First-principles data

Q: What does LAK on r²SCAN geometries give for anatase TiO2 (I41/amd) with H on 3.12% of the O sites (1.8×10²¹ cm⁻³) (periodic array of neutral dopants, at the undoped r2SCAN lattice, no spin-orbit coupling) (remark: not checked against measurements; the Fermi level is uncertain)?
A: The electron Fermi energy referenced to the conduction band edge is 0.407 eV.